WNi6Ga (P4/mmm), neutral W vacancy, 32-atom cell; r2SCAN+SOC; density of states within about 0.4 eV of the Fermi level 0.716 states/eV per atom
Cu₃Sn (P6₃/mmc, no. 194), substitutional Re impurity at the Cu site, substitution level 1/18; HSE06; density of states within about 0.4 eV of the Fermi level 0.273 states/eV per atom
Ti₅Mo₅Ge₃Si₃ (Cm, no. 8), substitutional Hf impurity at the Ti site (next to 2 Ge, 2 Mo, 3 Si and 4 Ti), substitution level 1/10; HSE12s; density of states within about 0.4 eV of the Fermi level 0.405 states/eV per atom
T′-La2CuO4 (I4/mmm), W substituting for La, 1 in 10; PBEsol; density of states within about 0.4 eV of the Fermi level 0.217 states/eV per atom
Nb (Im3̄m, no. 229), Mn substitutional, substitution level 1/54; r2SCAN; density of states within about 0.4 eV of the Fermi level 1.317 states/eV per atom
Pt3Sn4 (R-3m); HSE06; density of states within about 0.4 eV of the Fermi level 0.275 states/eV per atom
TaNiAgAl (F4̄3m, no. 216); PBEsol; density of states within about 0.4 eV of the Fermi level 0.525 states/eV per atom
Ba₄SrAu₅ (P4/mmm, no. 123), substitutional Cd impurity at the Au site (site 1 of 3), dopant: Cd, 10%; HSE06; density of states within about 0.4 eV of the Fermi level 0.677 states/eV per atom